Computed values

1. In-Ga-Zn oxide (amorphous, 2:1:2 metal atomic ratio), O atom (bonded to 2 In, 1 Ga and 1 Zn at 1.87 to 2.24 Å), undefected host, quenched structure no. 4: r2SCAN with semicore states (remark: such values missed their lab check; a learned potential made the glass) quadrupole coupling C_Q of ¹⁷O 2.67 MHz
2. low-density amorphous InGaZnO4 (4.75 g/cm³), O atom (bonded to 3 In; 3.77 Å from the defect) at interstitial H (charge -1; as a hydroxyl; nearest metals Zn at 2.6 Å, In at 2.8 Å, In at 2.8 Å, Zn at 2.9 Å and Zn at 3.1 Å): HSE06 on r2SCAN geometries (remark: such values missed their lab check; a learned potential made the glass; it may ionize in a larger cell; metals trap two of the electrons, and in HSE06 such forms are almost never as stable as charge +1) quadrupole coupling C_Q of ¹⁷O 6.39 MHz
3. amorphous In-Ga oxide (In:Ga = 1:1), O atom (bonded to 2 In and 1 Ga; to 1 In and 2 Ga without the defect; 3.35 Å from the defect) at an O vacancy (charge +2; the missing O was bonded to 1 In and 2 Ga; nearest metals In at 2.1 Å, Ga at 2.2 Å, Ga at 2.3 Å, Ga at 2.7 Å and Ga at 3.2 Å): HSE06 on r2SCAN geometries (remark: such values missed their lab check; a learned potential made the glass; includes a lasting rearrangement of the glass) quadrupole coupling C_Q of ¹⁷O 4.14 MHz
4. amorphous In-Ga-Zn oxide (In:Ga:Zn = 2:2:1), O atom (bonded to 2 In, 1 Ga and 1 Zn; 2.78 Å from the defect) at interstitial H (charge +1; as a hydroxyl; nearest metals Ga at 2.3 Å, Zn at 2.6 Å, Ga at 2.9 Å, In at 3.1 Å and Ga at 3.2 Å): LAK on r2SCAN geometries (remark: such values missed their lab check; a learned potential made the glass; includes a lasting rearrangement of the glass) quadrupole coupling C_Q of ¹⁷O 3.26 MHz
5. amorphous Ga-Zn oxide (Ga:Zn = 1:2), O atom (bonded to 2 Ga and 1 Zn; 3.14 Å from the defect) at interstitial H (charge -1; as a hydroxyl; nearest metals Ga at 2.4 Å, Zn at 2.5 Å, Zn at 2.5 Å, Zn at 2.6 Å and Zn at 3.0 Å): HSE06 on r2SCAN geometries (remark: such values missed their lab check; a learned potential made the glass; it may ionize in a larger cell; metals trap two of the electrons, and in HSE06 such forms are almost never as stable as charge +1) quadrupole coupling C_Q of ¹⁷O 5.58 MHz
6. amorphous In-Ga-Zn oxide (In:Ga:Zn = 2:3:1), O atom (bonded to 3 Ga; 3.63 Å from the defect) at an O vacancy holding one H (charge +1; as H on metal; the missing O was bonded to 1 In, 2 Ga and 1 Zn; nearest metals Ga at 2.0 Å, Ga at 2.2 Å, Zn at 2.2 Å, In at 2.6 Å and Ga at 2.9 Å): DFT-r2SCAN (remark: such values missed their lab check; a learned potential made the glass; includes a lasting rearrangement of the glass) quadrupole coupling C_Q of ¹⁷O 4.92 MHz, field-gradient asymmetry η 0.73
7. In-Ga-Zn oxide (amorphous, 5:1:6 metal atomic ratio), O atom (bonded to 2 In and 2 Zn at 1.93 to 2.44 Å), undefected host, quenched structure no. 3: r2SCAN with semicore states (remark: such values missed their lab check; a learned potential made the glass) quadrupole coupling C_Q of ¹⁷O 2.48 MHz
8. amorphous In-Ga-Zn oxide (In:Ga:Zn = 4:2:3), O atom (bonded to 4 In at 2.12 to 2.27 Å), defect-free, quenched sample 4: HSE06 on r2SCAN geometries (remark: such values missed their lab check; a learned potential made the glass) quadrupole coupling C_Q of ¹⁷O -3.56 MHz